First-principles data

Formula, Space group, Case, Functional, Remark, Ionisation energy [eV], observed
InSiS3, "C2/m, No. 12", "sheet, 2 monolayers", rev-vdW-DF2, -, 6.1, -
lead dioxide(100) surface, "Pnma, No. 62", film thickness 4.1 Å, HSEsol+SOC, -, 8.0, -
KHO(010) surface, "P2_1/c, No. 14", film thickness 5.9 Å, optB88-vdW, -, 3.8, -
Pb3SSeTe(100) surface, "C2/m, No. 12", film thickness 13.0 Å, HSE06, -, 4.7, -
KLiO(001) surface, "Cmce, No. 64", film thickness 12.8 Å, HISS, -, 5.4, -
barium manganese fluoride(010) surface, "Cmc2_1, No. 36", film thickness 22.6 Å, HSE06, not the ground state, 5.6, -
rubidium ozonide(001) surface, "P2_1/c, No. 14", film thickness 3.7 Å, EV93, -, 3.6, -
cadmium telluride(001) surface, "Pnma, No. 62", film thickness 15.3 Å, HSE06, -, 5.7, CdTe (F-43m): ionisation energy 5.7 eV
CsBeF3(001) surface, "P2_12_12_1, No. 19", film thickness 12.9 Å, r2SCAN, -, 7.6, -
YFBr2, "P6_3/mmc, No. 194", "sheet, 3 monolayers", HSE06+D3, -, 8.3, -
Tl5BiTe4(010) surface, "C2/m, No. 12", film thickness 9.0 Å, PBEsol, -, 4.3, -
β-strontium cyanamide(10-10) surface, -, film thickness 4.6 Å, r2SCAN, -, 4.3, -
Sr2ZnPAs, -, "(100) film, around 14 Å in thickness, indices relative to the ordered structure's axes", HSE12+SOC, -, 3.6, -
Sn3Se3S, -, "neutral Sn-site vacancy (next to 1 S and 3 Se) in a sheet, supercell of 28 atoms", WC, doubtful, 4.9, -
Ba3Sc2Bi4(010) surface, "C2/m, No. 12", film thickness 9.9 Å, HSE06, -, 3.8, -
GaMoO4F(100) surface, "P4/nmm, No. 129", film thickness 13.6 Å, r²SCAN+rVV10, -, 8.4, -